compound & symmetry & case & theory & remark & calculated band gap [eV] & experiment \\
\hline
Ag$_2$AsPSe$_2$ & Pmn2$_1$, No. 31 & m/n superlattice, m = 2, n = 2 & DFT-HSE06 & - & 0.00 & - \\
YbNi$_2$As$_2$ & I4/mmm, No. 139 & - & DFT (LDA) & 4f levels left out & 0.00 & - \\
ScTi3P2 & I4mm & - & DFT (LDA) & - & 0.00 & - \\
Ta4VW & Pmmm & 1 + 1 superlattice & LDA (VWN) & - & 0.00 & - \\
TiPtSi$_2$ & Cmcm, No. 63 & - & HSEsol & - & 0.00 & - \\
LaSc$_3$As$_2$P$_2$ & Cmm2, No. 35 & m/n superlattice, m = 2, n = 2 & DFT-r2SCAN & - & 0.00 & - \\
MgZnPb2Bi4 & P4/mmm & 1 + 1 superlattice & DFT-HSE06 & - & 0.00 & - \\
Au & Im-3m, No. 229 & - & SG4 & - & 0.00 & Au (phase not stated): band gap = 0 eV (a metal, no gap) \\
Sr2Zn2In4SnPb & P4mm & 1 + 1 superlattice & DFT-HSE06 & - & 0.00 & - \\
LaZrScSi & Amm2, No. 38 & m/n superlattice, m = 1, n = 1 & HISS & - & 0.00 & - \\
La2AgAuO4 & P-1 & 1 + 1 superlattice & DD-RSH-CAM & - & 3.82 & - \\
Pb$_3$SnS$_4$ & Pmm2, No. 25 & - & PBE0 & - & 1.44 & - \\
LaFI$_2$ & - & atomically thin sheet, bilayer, parallel stacking, I over I & HSE12 & - & 4.09 & - \\
Pd3CuIn & C2/c & - & DFT-r2SCAN & - & 0.00 & - \\
WSTe & - & atomically thin sheet & HSE06@PBE & - & 1.81 & - \\
LaCmBr$_6$ & P-6, No. 174 & - & DFT-HSE06 & - & 4.41 & - \\